Calculated properties

crystal & symmetry & system & theory & result \\
\hline
1T-SnSSe & - & two-dimensional crystal, 4 ML & PBE+D3(BJ) & mean distance to the nearest neighbour 2.645 Å; height between the outermost atoms 20.83 Å; mean spacing of the layers 5.916 Å \\
Ga2Al3P3As2 & Imm2 & (100) surface, 7.9 Å film & PBE & mean distance to the nearest neighbour 2.376 Å; distance between the film's outermost nuclei 6.589 Å; shortest distance between two atoms 2.338 Å \\
Zn$_{3}$STe$_{2}$(010) surface & Cm & slab thickness = 18.9 Å & PBE & mean distance to the nearest neighbour 2.471 Å; distance between the film's outermost nuclei 17.79 Å; shortest distance between two atoms 2.307 Å \\
CoAg(11$\bar{2}$0) surface & R$\bar{3}$m & slab thickness = 8.1 Å & PBE & mean distance to the nearest neighbour 2.506 Å; distance between the film's outermost nuclei 7.122 Å; shortest distance between two atoms 2.286 Å \\
MgZnO$_{2}$(010) surface & Cmmm & slab thickness = 3.9 Å & LDA & mean distance to the nearest neighbour 1.893 Å; distance between the film's outermost nuclei 2.706 Å; shortest distance between two atoms 1.877 Å \\
In$_{2}$PAs(001) surface & P2$_{1}$3 & slab thickness = 3.7 Å & r²SCAN & mean distance to the nearest neighbour 2.520 Å; distance between the film's outermost nuclei 2.542 Å; shortest distance between two atoms 2.492 Å \\
IrNiSi2 & Pmm2 & (110) surface, 8.9 Å film & PBEsol & mean distance to the nearest neighbour 2.327 Å; distance between the film's outermost nuclei 6.999 Å; shortest distance between two atoms 2.281 Å \\
wurtzite ZnTe & P63mc & (10-10) surface, 7.4 Å film & PBEsol & mean distance to the nearest neighbour 2.557 Å; distance between the film's outermost nuclei 5.419 Å; shortest distance between two atoms 2.516 Å \\